DFT results

Task: estimate the HSE06 result for the point defect Cs_Rb in RbK4CuO2Se in P4/mmm, #123 (site fraction 1/4) (remark: doubtful).
Answer: computed widest DOS gap near the Fermi level E_F 2.602 eV